Calculated properties

dehydrated amorphous SiO₂ with 1.4 free OH groups per nm² and strained, exposed Si atoms, MoCl5 adsorbed on a full inhibitor layer of aniline (bound by aniline → C6H6N* + H*; 1.4 per nm²), A = 1.45 nm², P = 10 Pa
functional: transition-state theory on rev-vdW-DF2//r2SCAN+rVV10
remark: not checked against measurements; one patch of a glass that a learned potential made; the slab has a lower form; with estimated vibrations
log10(equilibrium coverage) of the molecularly adsorbed species at 400 °C, as a fraction of sites and with reactions neglected: -7.1